HSF (space group P212121); HSE06+D3; volume: 13.4 Å³ per atom